Simulation summary

Q: What does r²SCAN give for Na4VO4 (P-1)?
A: The enthalpy of formation is -2.1 eV/atom.

Q: What does r²SCANh give for wurtzite lithium bromide?
A: The enthalpy of formation is -1.8 eV/atom.
In the lab, LiBr (NaCl type, Fm-3m) shows a formation enthalpy of -83.9 kcal/mol (298 K).

Task: estimate the r²SCAN result for Ag₅Zn₄Al (P4/mmm).
Answer: enthalpy of formation 0.0 eV/atom

Task: estimate the r²SCAN result for LaPdPtGa₂ (P4/nmm).
Answer: enthalpy of formation -1.0 eV/atom

Q: What does r²SCAN+U give for langasite-type Sr₃Fe₃TaSi₂O₁₄?
A: The enthalpy of formation is -2.8 eV/atom.

Q: What does r²SCAN+rVV10 give for white phosphorus (P1̄)?
A: The enthalpy of formation is 0.2 eV/atom.
In experiments on P (red), the formation enthalpy is -0.182 eV/atom (298.15 K).

Task: estimate the r²SCAN result for LiFe₃Ni₁₂ (Im3̄m).
Answer: enthalpy of formation -0.1 eV/atom

Q: What does r²SCAN give for MgMn₆P₄ (P6̄m2)?
A: The enthalpy of formation is -0.6 eV/atom.

Task: estimate the r²SCAN+rVV10 result for KBaBO₃ (C2/m).
Answer: enthalpy of formation -2.7 eV/atom

Task: estimate the r²SCAN result for Hg₂CdTe₂Se (Cmc2₁).
Answer: enthalpy of formation -0.4 eV/atom

Q: What does r²SCAN give for MgGe(BO₃)₂ (R3̄)?
A: The enthalpy of formation is -2.5 eV/atom.

Task: estimate the r²SCAN result for Cd₂TiO₄ (Fd3̄m).
Answer: enthalpy of formation -2.1 eV/atom